| Crystal | System | Functional | Remark | O 1s binding energy shift in the initial-state approximation, relative to the O mean in the pristine film [eV] | Initial-state O 1s core-level shift (CLS) from the same atom's binding energy in the pristine structure [eV] |
|---|---|---|---|---|---|
| a-InGaO (In:Ga = 1:5) | O atom (bonded to 3 Ga; to 4 Ga without the defect; 3.03 Å from the defect) at an O vacancy (charge +2; the missing O was bonded to 3 Ga; nearest metals Ga at 2.1 Å, Ga at 2.5 Å, Ga at 2.8 Å, Ga at 3.1 Å and Ga at 3.2 Å) | r2SCAN | not checked against measurements; a learned potential made the glass; without the cell's charged background, about 0.2 eV higher per unit of positive charge; with the core hole its sign may differ | 0.15 | -0.09 |
| a-InZnO (In:Zn = 1:2) | O atom (bonded to 3 In and 2 Zn; 3.30 Å from the defect) at an O vacancy with one H 2.4 Å away (charge -1; as H on metal; the missing O was bonded to 2 In and 2 Zn; the metals nearest to the vacant site are In at 1.8 Å, Zn at 2.2 Å, In at 2.4 Å, Zn at 2.4 Å and Zn at 3.5 Å) | r2SCAN | not checked against measurements; a learned potential made the glass; it may ionize in a larger cell; metals trap two of the electrons, and in HSE06 such forms are almost never as stable as charge +1; without the cell's charged background, about 0.2 eV higher per unit of positive charge; with the core hole its sign may differ | 0.01 | -0.01 |
| a-GaZnO (Ga:Zn = 2:1) | O atom (bonded to 2 Ga and 1 Zn; 3.63 Å from the defect) at an O vacancy holding two H (charge +2; as one H on metal and a hydroxyl; the missing O was bonded to 2 Ga and 1 Zn; nearest metals Ga at 1.7 Å, Zn at 2.0 Å, Ga at 2.5 Å, Zn at 2.9 Å and Ga at 3.1 Å) | r2SCAN | not checked against measurements; a learned potential made the glass; includes a lasting rearrangement of the glass; without the cell's charged background, about 0.2 eV higher per unit of positive charge; with the core hole its sign may differ | 0.30 | -0.21 |
| a-InGaO (In:Ga = 2:1) | O atom (bonded to 2 In and 2 Ga; 3.22 Å from the defect) at an O vacancy (charge 0; the missing O was bonded to 2 In and 2 Ga; nearest metals Ga at 1.6 Å, In at 2.1 Å, Ga at 2.2 Å, In at 2.4 Å and Ga at 3.4 Å) | r2SCAN | not checked against measurements; a learned potential made the glass; the structure isn't a minimum in HSE06; with the core hole its sign may differ | 0.11 | -0.03 |
| a-In–Ga–Zn–O with cation ratio In:Ga:Zn = 1:4:1 | O atom (bonded to 1 In and 2 Ga; 2.45 Å from the defect) at an O vacancy (charge +2; the missing O was bonded to 2 In and 1 Ga; nearest metals In at 2.3 Å, Ga at 2.7 Å, In at 2.8 Å, Ga at 3.1 Å and Ga at 3.3 Å) | r2SCAN | not checked against measurements; a learned potential made the glass; without the cell's charged background, about 0.2 eV higher per unit of positive charge; with the core hole its sign may differ | 0.56 | 0.59 |
| a-InZnO (In:Zn = 5:1) | O atom (bonded to 2 In and 1 Zn; 3.17 Å from the defect) at interstitial H (charge -1; as a hydroxyl; nearest metals Zn at 2.5 Å, Zn at 2.7 Å, In at 2.8 Å, In at 2.8 Å and In at 2.9 Å) | r2SCAN | not checked against measurements; a learned potential made the glass; it may ionize in a larger cell; metals trap two of the electrons, and in HSE06 such forms are almost never as stable as charge +1; without the cell's charged background, about 0.2 eV higher per unit of positive charge; with the core hole its sign may differ | 0.24 | 0.02 |
| a-In–Ga–Zn–O with cation ratio In:Ga:Zn = 3:2:1 | O atom (bonded to 2 Ga and 1 Zn; 3.53 Å from the defect) at an O vacancy holding one H (charge -1; as H on metal; the missing O was bonded to 2 In, 1 Ga and 1 Zn; nearest metals Ga at 1.6 Å, In at 2.1 Å, In at 2.2 Å, Zn at 2.9 Å and Zn at 3.0 Å) | r2SCAN | not checked against measurements; a learned potential made the glass; it may ionize in a larger cell; metals trap two of the electrons, and in HSE06 such forms are almost never as stable as charge +1; without the cell's charged background, about 0.2 eV higher per unit of positive charge; with the core hole its sign may differ | 0.35 | -0.10 |
| a-In–Ga–Zn–O with cation ratio In:Ga:Zn = 3:1:2 | O atom (bonded to 2 In and 2 Zn; 3.37 Å from the defect) at interstitial H (charge -1; as a hydroxyl; nearest metals In at 2.5 Å, In at 2.6 Å, Zn at 2.6 Å, Zn at 2.7 Å and Zn at 2.7 Å) | r2SCAN | not checked against measurements; a learned potential made the glass; metals trap two of the electrons, and in HSE06 such forms are almost never as stable as charge +1; includes a lasting rearrangement of the glass; without the cell's charged background, about 0.2 eV higher per unit of positive charge; with the core hole its sign may differ | -0.03 | 0.27 |